DFT results

1. Y3NiSn5 in P31m, neutral Sn vacancy (9-fold site), 27-atom cell, from the pure elements: DFT-HSE06 (remark: doubtful: it includes the strain energy of another functional's geometry) E_form 0.62 eV
2. Bi₃Cu₂Ag₂Sr₄As in Imm2: DFT-r2SCAN formation energy per atom -0.70 eV/atom
3. delafossite CuAlO2 in R-3m, Fe substituting for Al, 1 in 16: HLE17 net spin magnetisation per cell 4.991 Bohr magnetons, maximum atom-resolved spin moment 3.994 Bohr magnetons
4. ordered PtGe₀.₅Sn₀.₅ (100) in Pmmn, slab thickness = 6.0 Å: DFT (LDA) vacuum work function 4.91 eV
5. ordered InTe₀.₁₂₅S₀.₂₅Se₀.₆₂₅ in Pm: HISS theoretical energy band gap 1.63 eV
6. AuHf₄C₂S in P6̄m2, N-for-C substitution, 1/8 substitution: DFT-r2SCAN substitutional energy -1.26 eV
7. gamma′-AlCu₃, Na-for-Al substitution, x_Na = 12.5%: HSE12 density of states within about 0.4 eV of the Fermi energy 0.231 states/eV per atom
8. AgHg2InS4 in Cm, Sb substituting for Hg (site 1 of 2), 1 in 8: DFT-HSE06 substitutional energy 1.37 eV
9. ZnRu₂Y₃ in P4/mmm: GAM density of states within about 0.2 eV of the Fermi energy 0.694 states/eV per atom
10. Ni2SnSb in Pmmn: DFT-r2SCAN density of states within about 0.2 eV of the Fermi energy 0.495 states/eV per atom
11. CuMgCa (100) in P4/nmm, slab thickness = 8.5 Å: DFT-r2SCAN theoretical energy band gap 0.00 eV
12. Au₅Ta in P6̄2m: vdW-DF3-opt2 theoretical energy band gap 0.00 eV
13. IrTaSi in Pnma, neutral vacancy on the Ir sublattice, supercell of 24 atoms: DFT-r2SCAN density of states within about 0.4 eV of the Fermi energy 0.361 states/eV per atom
14. OsCrTlO₆ in P312: optPBE-vdW (remark: doubtful: the moment doesn't fit the electron count, so bands are partly filled on this k-mesh) maximum atom-resolved spin moment 1.958 Bohr magnetons
15. InAgSr in P31m, Pd-for-Ag substitution (next to 3 In and 6 Sr), 1/9 substitution: SevenNet-l3i5 (machine-learned potential) substitutional energy -0.78 eV
16. Zn₄ScLa₃ (110) in P4/mmm, slab thickness = 4.9 Å: HSE03 density of states within about 0.2 eV of the Fermi energy 0.891 states/eV per atom
17. PtOF₂ in Pca2₁, freestanding sheet, 2 monolayers: HSE06+D3 theoretical minimum vertical band gap 2.423 eV
18. Tl₃ClBr₂ (100) in Immm, slab thickness = 11.5 Å: DFT-HSE06 E_vac − E_VBM 5.81 eV
19. Pb4S3Se in P21/m: HISS+SOC theoretical energy band gap 0.43 eV
20. ZnSc₂O₄ in Fd3̄m, S-for-O substitution, x_S = 12.5%: LDA+U theoretical widest gap in the density of states around E_F 1.913 eV, theoretical electronic gap between occupied and empty levels 1.913 eV
21. BaHgAsF in P4/nmm, (100) surface, 8.9 Å film: PBEsol+D3(BJ) theoretical energy band gap 0.73 eV
22. CuAgTeO (100) in P4/nmm, slab thickness = 7.5 Å: MACE-MPA-0 (machine-learned potential) E_surf 0.15 J/m²
23. LaCuAs in Cmcm: DFT-r2SCAN cell parameter a 4.150 Å, lattice constant b 7.193 Å, lattice constant c 8.626 Å, volumetric mass density 7.154 g/cc, mean nearest-neighbour distance 2.672 Å, average distance d_avg from As to the 3 nearest atoms 2.397 Å
24. CuPd₂Ta (110) in P4/mmm, slab thickness = 4.0 Å: DFT-r2SCAN mean nearest-neighbour distance 2.590 Å, film thickness (nucleus to nucleus) 1.987 Å, shortest interatomic distance d_min 2.566 Å
25. NiInAg₂F₈ in P2/m, neutral vacancy on the Ag sublattice, 24-atom supercell, referenced to the pure elements: rVV10 E_form 1.52 eV
26. Ag₅Zr (110) in P4/mmm, slab thickness = 6.2 Å: DFT (LDA) vacuum work function 4.22 eV
27. Zn₄Au₃Mg (010) in C2/m, slab thickness = 7.3 Å: DFT-HSE06 (remark: doubtful: it includes the strain energy of another functional's geometry) E_surf 1.07 J/m²
28. ordered Sn₀.₃Ge₀.₄Si₀.₃ in Imm2, Sb-for-Sn substitution (site 2 of 3), 1/9 substitution: DFT-r2SCAN substitutional energy 0.82 eV
29. ordered In₀.₆Al₀.₄P₀.₈As₀.₂ (010) in Imm2, slab thickness = 4.1 Å: DFT-r2SCAN electron affinity (EA) 3.60 eV
30. ordered Sn₀.₃₁₂₅Ge₀.₃₁₂₅Si₀.₃₇₅ in P3m1, neutral Sn interstitial, 48-atom supercell, referenced to the pure elements: r²SCAN+rVV10+SOC (remark: doubtful: it includes the strain energy of another functional's geometry) E_form 2.33 eV
31. Zn₄Au₃MgBa₂ in P4̄m2, neutral vacancy on the Au sublattice (4-fold site), supercell of 30 atoms: DFT-PBEsol avg. 1NN radial relaxation around the defect (+ outward, − inward) 0.122 Å, maximum change in position of a host atom 0.228 Å
32. Ba6Mg2In in Fmmm: DFT-PBEsol density of states within about 0.4 eV of the Fermi energy 1.082 states/eV per atom